amorphous Mg14.29Al28.57O57.14, Zr dopant on an Al site, arithmetic mean over sites; HSE06 (remark: this method missed its lab check; a learned potential made the glass; only 1 of 6 sites gave a value); vertical level above valence band (charge 0 to -1) 5.00 eV; vertical level below conduction band (charge 0 to -1) 0.14 eV